Compound & System & Theory & Remark & Result \\
\hline
Mo(NH)F* → Mo(HF)N* on the Mo/N-terminated β-Mo$_{2}$N(001) surface & - & RPBE//rev-vdW-DF2 & the barrier may be far too high, as the path may not begin at the reactant's lowest pose & activation barrier from the adsorbed reactant 2.37 eV \\
BH$_{2}$N(C(CH$_{3}$)(NCH$_{3}$))(CH$_{3}$)* → BHN(C(CH$_{3}$)(NCH$_{3}$))(CH$_{3}$)* + H* on the Ru(10-15) surface & - & RPBE//rev-vdW-DF2 & - & activation barrier from the adsorbed reactant 0.14 eV; energy of the transition state relative to the gas-phase reactant -1.39 eV \\
the reaction MoO2(CH3)Br* → MoO2Br* + CH3* on Mo(321) & - & r2SCAN+rVV10//rev-vdW-DF2 & the same calculation in rev-vdW-DF2 missed its lab check; further bonds break past the saddle & activation barrier from the adsorbed reactant 0.30 eV \\
Ti(NH$_{2}$)I* → Ti(NH$_{2}$)* + I* on N/Ti-terminated TiN(100) & - & RPBE//rev-vdW-DF2 & the top lies below the separated reactants or products & activation barrier from the adsorbed reactant 1.31 eV \\
SiCl$_{2}$SiCl$_{3}$* → SiCl$_{3}$* + SiCl$_{2}$* on Co/Si-terminated CoSi(100) & - & RPBE//rev-vdW-DF2 & an adsorbate has partly split; the saddle has no imaginary mode on a rigid slab; the barrier may be far too high, as the path may not begin at the reactant's lowest pose & activation barrier from the adsorbed reactant 0.30 eV \\
elementary step ZnF$_{2}$* + * → ZnF* + F* on Ir(111) & - & r2SCAN+rVV10//rev-vdW-DF2 & the same calculation in rev-vdW-DF2 missed its lab check & activation barrier from the adsorbed reactant 0.23 eV; energy of the transition state relative to the gas-phase reactant -1.53 eV \\
reaction Pt(acac)2* → Pt(CH3C(O)CHC(CH2)O)(acac)* + H* on Si-terminated PtSi(011) (axes b < a < c) & acac: acetylacetonate & RPBE//rev-vdW-DF2 & - & activation barrier from the adsorbed reactant 1.63 eV; energy of the transition state relative to the gas-phase reactant 1.22 eV \\
reaction RhO(chd)* → Rh(chd)* + O* on Rh(111) & chd: 1,3-cyclohexadiene & RPBE//rev-vdW-DF2 & the top lies below the separated reactants or products & activation barrier from the adsorbed reactant -0.03 eV \\
*AlI$_{3}$ → *AlI$_{2}$ + *I on Al$_{3}$Ti(110) (Al-terminated) & - & rev-vdW-DF2 & this method missed its lab check; it probably has a faster way to split & activation barrier from the adsorbed reactant 0.01 eV; energy of the transition state relative to the gas-phase reactant -2.43 eV \\
Ta(CH$_{3}$)$_{2}$(NH$_{3}$)Cl$_{2}$* dissociation into Ta(CH$_{3}$)$_{2}$Cl$_{2}$* + NH$_{3}$* on the nitrogen-terminated (10-11) surface of ε-TaN & - & optB88-vdW//rev-vdW-DF2 & the same calculation in rev-vdW-DF2 missed its lab check; a stray imaginary mode, so a lower structure may lie near & activation barrier from the adsorbed reactant 0.90 eV \\
chlorine transfer from adsorbed SiCl$_{3}$OH to the Si-terminated (10-11) surface of hexagonal MoSi$_{2}$ to form adsorbed SiCl$_{2}$OH & - & RPBE//rev-vdW-DF2 & the reactant is unbound in this method, so this means little & activation barrier from the adsorbed reactant 1.12 eV \\
splitting of CH$_{3}$CCH* into CH$_{3}$C* and CH* on the Mo$_{3}$Si(110) surface with silicon as the outermost layer & - & rev-vdW-DF2 & this method missed its lab check & activation barrier from the adsorbed reactant 1.05 eV; energy of the transition state relative to the gas-phase reactant -1.16 eV \\
the reaction AlH3(N(CH3)3)* → AlH2(N(CH3)3)* + H* on W(110) & - & rev-vdW-DF2 & this method missed its lab check; it probably has a faster way to split & activation barrier from the adsorbed reactant 0.09 eV; energy of the transition state relative to the gas-phase reactant -3.74 eV \\
CuI* → Cu* + I* on Al-terminated θ-CuAl$_{2}$(001) & - & optB88-vdW//rev-vdW-DF2 & the same calculation in rev-vdW-DF2 missed its lab check; the saddle has no imaginary mode on a rigid slab; the surface itself rearranges & activation barrier from the adsorbed reactant 0.28 eV; energy of the transition state relative to the gas-phase reactant -2.90 eV \\
reaction IrCp(CO)* → Ir(CO)* + (Cp)* on Al/Ir-terminated IrAl(110) & - & RPBE//rev-vdW-DF2 & - & activation barrier from the adsorbed reactant 1.20 eV \\
the reaction SiBr2Cl* → SiBrCl* + Br* on Si-terminated tetragonal WSi2(112) & - & RPBE//rev-vdW-DF2 & - & activation barrier from the adsorbed reactant 0.46 eV \\